* periodic (110) heterostructure of alternating SrTiO3 and BaTiO3 perovskite layers, 1:1 cation layers per repeat, no external stress: GGA-PBEsol (remark: not checked against measurements) energy relative to 0.5 perovskite SrTiO3 + 0.5 perovskite BaTiO3 24.1 meV per formula unit
* perovskite-type SrTiO3 in which barium replaces 4 of the strontium atoms in 8 formula units, 1 SQS cell, stress = 0: GGA-PBEsol (remark: not checked against measurements) energy relative to 0.5 perovskite SrTiO3 + 0.5 perovskite BaTiO3 16.9 meV per formula unit